DFT results

PBEsol run on MgHgSe10 (C2/m) finished: avg. 1NN shell distance (Se site) = 2.680 angstrom
rev-vdW-DF2 run on SnGeBi4Se8 (C2/m) finished: avg. 1NN shell distance (Se site) = 2.967 angstrom
PBE run on ScInSe₃ (Cm, no. 8) finished: avg. 1NN shell distance (Se site) = 2.837 angstrom
PBEsol run on InGa2AlSe6 (Cm) finished: avg. 1NN shell distance (Se site) = 2.518 angstrom
PBEsol run on TaVSe5 (Pm) (remark: doubtful: the result may have an error that comes from the set-up or the analysis) finished: avg. 1NN shell distance (Se site) = 2.583 angstrom
PBE run on CdHg₅Se₆ (C2, no. 5) finished: avg. 1NN shell distance (Se site) = 2.643 angstrom
PBEsol run on AlGaSe₃ (C2/m, no. 12) finished: avg. 1NN shell distance (Se site) = 2.524 angstrom
PBEsol run on ordered Sn₀.₅Si₀.₅Se₂ (C2, no. 5) finished: avg. 1NN shell distance (Se site) = 2.345 angstrom
PBE run on KNaH2Se2 (Pm) finished: avg. 1NN shell distance (Se site) = 1.488 angstrom
PBEsol run on BiSbSe3 (C2) finished: avg. 1NN shell distance (Se site) = 2.840 angstrom
PBEsol run on TaNbSe₅ (Cm, no. 8) finished: avg. 1NN shell distance (Se site) = 2.547 angstrom
PBE run on ordered Cd₀.₅Hg₀.₅Se (C2, no. 5) finished: avg. 1NN shell distance (Se site) = 2.757 angstrom
PBE+D3(BJ) run on InAlSe₃ (Cm, no. 8) finished: avg. 1NN shell distance (Se site) = 2.551 angstrom
PBEsol run on Hf₂ZrNbSe₈ (P4̄m2, no. 115) (remark: doubtful: the result may have an error that comes from the set-up or the analysis) finished: avg. 1NN shell distance (Se site) = 3.004 angstrom